Calculated properties

AlN, N interstitial, charge +2, spin 1/2, about C1 symmetry, nucleus: Al with 4 N at 1.83 to 1.95 Å, 2.75 Å from the atom with the most spin by r²SCAN on HSE06 geometries (remark: the isotropic part lacks core polarization) => ²⁷Al isotropic hyperfine coupling constant 55.5 MHz, ²⁷Al anisotropic hyperfine constant b (A∥ = a + 2b) 8.44 MHz
α-Al2O3, Al interstitial, charge 0, spin 1/2, about C3 symmetry, nucleus: Al with 3 O at 1.81 Å, part of the defect and with the most spin by r²SCAN on HSE06 geometries (remark: the state is in doubt; the isotropic part lacks core polarization) => ²⁷Al isotropic hyperfine coupling constant 701 MHz, ²⁷Al anisotropic hyperfine constant b (A∥ = a + 2b) 36.6 MHz